Relaxed structures from a DFT study of RuO4 adsorbed on bare Pt(111)

They can include metastable forms and reference structures, such as a clean host or a free molecule. Learned potentials proposed many of the starting structures, and made any amorphous part.

A slab (O4Pt64Ru), relaxed in r2SCAN+rVV10 with the first 32 atoms held:
69
Lattice="11.1024 0 0 -5.5512 9.615 0 0 0 24" pbc="T T F"
Pt 0 1.603 5
Pt 2.776 1.603 5
Pt 5.551 1.603 5
Pt 8.327 1.603 5
Pt -1.388 4.006 5
Pt 1.388 4.006 5
Pt 4.163 4.006 5
Pt 6.939 4.006 5
Pt -2.776 6.41 5
Pt 0 6.41 5
Pt 2.776 6.41 5
Pt 5.551 6.41 5
Pt -4.163 8.814 5
Pt -1.388 8.814 5
Pt 1.388 8.814 5
Pt 4.163 8.814 5
Pt 1.388 0.801 7.266
Pt 4.163 0.801 7.266
Pt 6.939 0.801 7.266
Pt 9.715 0.801 7.266
Pt 0 3.205 7.266
Pt 2.776 3.205 7.266
Pt 5.551 3.205 7.266
Pt 8.327 3.205 7.266
Pt -1.388 5.609 7.266
Pt 1.388 5.609 7.266
Pt 4.163 5.609 7.266
Pt 6.939 5.609 7.266
Pt -2.776 8.012 7.266
Pt 0 8.012 7.266
Pt 2.776 8.012 7.266
Pt 5.551 8.012 7.266
Pt -1.389 2.417 9.534
Pt 1.389 2.399 9.505
Pt 4.163 2.399 9.505
Pt 6.941 2.417 9.534
Pt -0.015 4.795 9.534
Pt 2.776 4.811 9.491
Pt 5.568 4.795 9.534
Pt -4.148 7.196 9.534
Pt -1.402 7.196 9.534
Pt 1.389 7.207 9.489
Pt 4.164 7.207 9.49
Pt -2.775 9.611 9.505
Pt 0.007 9.607 9.491
Pt 2.776 9.611 9.489
Pt 5.545 9.607 9.491
Pt 8.328 4.803 9.57
Pt 8.328 1.53 11.764
Pt 0.022 1.562 11.782
Pt 2.777 1.593 11.799
Pt 5.532 1.562 11.782
Pt 1.427 3.995 11.782
Pt 4.128 3.995 11.782
Pt 0.056 6.433 11.764
Pt 2.777 6.405 11.794
Pt 5.498 6.432 11.764
Pt -4.179 8.838 11.783
Pt -1.37 8.838 11.783
Pt 1.393 8.803 11.793
Pt 4.161 8.802 11.794
Pt -1.325 3.961 11.853
Pt 6.88 3.961 11.853
Pt -2.774 6.471 11.852
O -1.337 3.971 13.87
O 6.894 3.971 13.871
O -2.773 6.457 13.87
Ru 8.33 4.8 14.546
O 8.33 4.799 16.225

A slab (O4Pt64Ru), relaxed in r2SCAN+rVV10 with the first 32 atoms held:
69
Lattice="11.1024 0 0 -5.5512 9.615 0 0 0 24" pbc="T T F"
Pt 0 1.603 5
Pt 2.776 1.603 5
Pt 5.551 1.603 5
Pt 8.327 1.603 5
Pt -1.388 4.006 5
Pt 1.388 4.006 5
Pt 4.163 4.006 5
Pt 6.939 4.006 5
Pt -2.776 6.41 5
Pt 0 6.41 5
Pt 2.776 6.41 5
Pt 5.551 6.41 5
Pt -4.163 8.814 5
Pt -1.388 8.814 5
Pt 1.388 8.814 5
Pt 4.163 8.814 5
Pt 1.388 0.801 7.266
Pt 4.163 0.801 7.266
Pt 6.939 0.801 7.266
Pt 9.715 0.801 7.266
Pt 0 3.205 7.266
Pt 2.776 3.205 7.266
Pt 5.551 3.205 7.266
Pt 8.327 3.205 7.266
Pt -1.388 5.609 7.266
Pt 1.388 5.609 7.266
Pt 4.163 5.609 7.266
Pt 6.939 5.609 7.266
Pt -2.776 8.012 7.266
Pt 0 8.012 7.266
Pt 2.776 8.012 7.266
Pt 5.551 8.012 7.266
Pt 0 0 9.489
Pt 5.551 0.001 9.505
Pt -1.386 2.421 9.534
Pt 1.387 2.421 9.534
Pt 4.164 2.403 9.505
Pt 6.939 2.403 9.505
Pt -2.759 4.8 9.534
Pt 2.759 4.8 9.535
Pt 5.551 4.815 9.491
Pt -4.163 7.211 9.49
Pt -1.373 7.201 9.535
Pt 1.373 7.201 9.535
Pt 4.164 7.211 9.49
Pt -2.782 9.611 9.492
Pt 2.782 9.611 9.491
Pt 0 4.807 9.57
Pt 0.001 1.539 11.764
Pt 2.797 1.571 11.783
Pt 5.552 1.602 11.799
Pt 8.306 1.571 11.783
Pt 4.202 4.004 11.783
Pt 6.902 4.004 11.782
Pt -2.83 6.442 11.764
Pt 2.831 6.442 11.764
Pt 5.552 6.415 11.794
Pt -4.167 8.812 11.794
Pt -1.404 8.847 11.783
Pt 1.405 8.847 11.783
Pt 4.168 8.812 11.794
Pt -1.449 3.971 11.852
Pt 1.45 3.971 11.853
Pt 0 6.48 11.853
O -1.436 3.977 13.87
O 1.435 3.976 13.87
O 0.001 6.463 13.87
Ru 0 4.805 14.546
O -0.001 4.804 16.225

A slab (O4Pt64Ru), relaxed in r2SCAN+rVV10 with the first 32 atoms held:
69
Lattice="11.1024 0 0 -5.5512 9.615 0 0 0 24" pbc="T T F"
Pt 0 1.603 5
Pt 2.776 1.603 5
Pt 5.551 1.603 5
Pt 8.327 1.603 5
Pt -1.388 4.006 5
Pt 1.388 4.006 5
Pt 4.163 4.006 5
Pt 6.939 4.006 5
Pt -2.776 6.41 5
Pt 0 6.41 5
Pt 2.776 6.41 5
Pt 5.551 6.41 5
Pt -4.163 8.814 5
Pt -1.388 8.814 5
Pt 1.388 8.814 5
Pt 4.163 8.814 5
Pt 1.388 0.801 7.266
Pt 4.163 0.801 7.266
Pt 6.939 0.801 7.266
Pt 9.715 0.801 7.266
Pt 0 3.205 7.266
Pt 2.776 3.205 7.266
Pt 5.551 3.205 7.266
Pt 8.327 3.205 7.266
Pt -1.388 5.609 7.266
Pt 1.388 5.609 7.266
Pt 4.163 5.609 7.266
Pt 6.939 5.609 7.266
Pt -2.776 8.012 7.266
Pt 0 8.012 7.266
Pt 2.776 8.012 7.266
Pt 5.551 8.012 7.266
Pt 0.003 0.011 9.5
Pt 2.794 0.004 9.491
Pt 8.322 0.009 9.495
Pt 1.386 2.404 9.497
Pt 4.16 2.429 9.513
Pt 6.931 2.427 9.532
Pt 9.708 2.411 9.504
Pt -0.011 4.813 9.498
Pt 2.774 4.818 9.518
Pt 5.543 4.833 9.542
Pt -1.377 7.213 9.482
Pt 6.926 7.22 9.522
Pt 0.011 9.609 9.487
Pt 8.292 4.8 9.569
Pt 1.433 7.195 9.574
Pt 4.168 7.215 9.556
Pt -0.013 1.632 11.801
Pt 2.762 1.594 11.795
Pt 5.538 1.552 11.772
Pt 8.328 1.606 11.793
Pt 4.125 3.92 11.783
Pt -1.378 4.018 11.799
Pt 1.343 3.981 11.774
Pt -0.029 6.421 11.797
Pt -2.714 6.469 11.778
Pt 5.63 6.577 11.824
Pt -1.376 8.827 11.802
Pt 1.382 8.842 11.8
Pt -4.124 8.908 11.782
Pt 4.152 8.899 11.78
Pt 6.938 4.016 11.861
Pt 2.717 6.402 11.882
O 6.309 4.086 13.695
O 3.15 5.899 13.706
O 5.649 6.598 13.83
Ru 4.756 5.041 14.095
O 4.382 4.369 15.586

A slab (O4Pt64Ru), relaxed in rev-vdW-DF2 with the first 32 atoms held:
69
Lattice="11.1835 0 0 -5.5917 9.6852 0 0 0 24.1752" pbc="T T F"
Pt 0 1.615 5.037
Pt 2.796 1.615 5.037
Pt 5.591 1.615 5.037
Pt 8.388 1.615 5.037
Pt -1.398 4.035 5.037
Pt 1.398 4.035 5.037
Pt 4.193 4.035 5.037
Pt 6.99 4.035 5.037
Pt -2.796 6.457 5.037
Pt 0 6.457 5.037
Pt 2.796 6.457 5.037
Pt 5.592 6.457 5.037
Pt -4.193 8.878 5.037
Pt -1.398 8.878 5.037
Pt 1.398 8.878 5.037
Pt 4.193 8.878 5.037
Pt 1.398 0.807 7.319
Pt 4.193 0.807 7.319
Pt 6.99 0.807 7.319
Pt 9.786 0.807 7.319
Pt 0 3.228 7.319
Pt 2.796 3.228 7.319
Pt 5.592 3.228 7.319
Pt 8.388 3.228 7.319
Pt -1.398 5.65 7.319
Pt 1.398 5.65 7.319
Pt 4.193 5.65 7.319
Pt 6.99 5.65 7.319
Pt -2.796 8.07 7.319
Pt 0 8.07 7.319
Pt 2.796 8.07 7.319
Pt 5.592 8.07 7.319
Pt 5.592 0.006 9.562
Pt 1.402 2.419 9.563
Pt 4.199 2.418 9.562
Pt 6.984 2.418 9.562
Pt 9.782 2.419 9.563
Pt 0 4.843 9.57
Pt 2.8 4.84 9.563
Pt 8.384 4.84 9.563
Pt 5.592 4.865 9.596
Pt -1.398 7.268 9.563
Pt 1.398 7.268 9.563
Pt 4.205 7.27 9.63
Pt 6.978 7.27 9.63
Pt -2.815 9.674 9.596
Pt 2.815 9.674 9.596
Pt 5.592 9.672 9.63
Pt 0 1.677 11.846
Pt -2.741 6.425 11.846
Pt 2.741 6.425 11.846
Pt 2.812 1.641 11.86
Pt 5.592 1.614 11.877
Pt 8.371 1.641 11.86
Pt -1.395 4.037 11.873
Pt 1.395 4.037 11.873
Pt 4.179 4.008 11.86
Pt 7.005 4.008 11.86
Pt 0 6.453 11.873
Pt -1.367 8.879 11.86
Pt 1.366 8.879 11.86
Pt 5.592 6.403 11.951
Pt -4.147 8.905 11.951
Pt 4.147 8.905 11.951
O 5.591 6.398 13.988
O -4.143 8.908 13.988
O 4.142 8.908 13.988
Ru 5.591 8.072 14.653
O 5.591 8.072 16.346

A slab (O4Pt64Ru), relaxed in vdW-DF2 with the first 32 atoms held:
69
Lattice="11.6431 0 0 -5.8215 10.0832 0 0 0 25.1688" pbc="T T F"
Pt 0 1.681 5.244
Pt 2.911 1.681 5.244
Pt 5.821 1.681 5.244
Pt 8.732 1.681 5.244
Pt -1.456 4.201 5.244
Pt 1.456 4.201 5.244
Pt 4.366 4.201 5.244
Pt 7.277 4.201 5.244
Pt -2.911 6.722 5.244
Pt 0 6.722 5.244
Pt 2.911 6.722 5.244
Pt 5.821 6.722 5.244
Pt -4.366 9.243 5.244
Pt -1.456 9.243 5.244
Pt 1.456 9.243 5.244
Pt 4.366 9.243 5.244
Pt 1.456 0.84 7.62
Pt 4.366 0.84 7.62
Pt 7.277 0.84 7.62
Pt 10.188 0.84 7.62
Pt 0 3.361 7.62
Pt 2.911 3.361 7.62
Pt 5.821 3.361 7.62
Pt 8.732 3.361 7.62
Pt -1.456 5.882 7.62
Pt 1.456 5.882 7.62
Pt 4.366 5.882 7.62
Pt 7.277 5.882 7.62
Pt -2.911 8.402 7.62
Pt 0 8.402 7.62
Pt 2.911 8.402 7.62
Pt 5.821 8.402 7.62
Pt 5.821 0.009 9.947
Pt 1.461 2.515 9.949
Pt 4.374 2.516 9.947
Pt 7.268 2.516 9.947
Pt 10.182 2.515 9.949
Pt 2.918 5.039 9.949
Pt 8.725 5.039 9.949
Pt -1.457 7.57 9.949
Pt 1.457 7.57 9.949
Pt 0 5.042 9.957
Pt 5.821 5.082 10.002
Pt 4.383 7.572 10.038
Pt 7.26 7.572 10.038
Pt -2.946 10.063 10.002
Pt 2.946 10.063 10.002
Pt 5.821 10.064 10.038
Pt 0 1.768 12.328
Pt -2.835 6.678 12.328
Pt 2.835 6.678 12.328
Pt 2.94 1.727 12.357
Pt 5.821 1.681 12.381
Pt 8.703 1.726 12.357
Pt -1.448 4.206 12.37
Pt 1.448 4.206 12.37
Pt 4.341 4.153 12.357
Pt 7.302 4.153 12.357
Pt 0 6.714 12.37
Pt -1.401 9.246 12.357
Pt 1.401 9.246 12.357
Pt 5.821 6.614 12.451
Pt -4.272 9.298 12.451
Pt 4.271 9.298 12.451
O 5.821 6.714 14.538
O -4.359 9.248 14.537
O 4.357 9.248 14.537
Ru 5.821 8.404 15.253
O 5.82 8.404 16.97
